Simulation summary

Compound  System  Functional  Remark  Height of the +1/0 charge-state transition level above the valence band maximum of monoclinic HfO2 [eV]
an O vacancy near the interface of monoclinic HfO2(001) on amorphous SiO2  0.7 Å into the monoclinic HfO2 from interface 1  HSE06  one site in one model; a metastable level; the defect moves or rebonds away from this site; its rebonding leaves an atom further out short of a bond; this method missed its lab check  4.37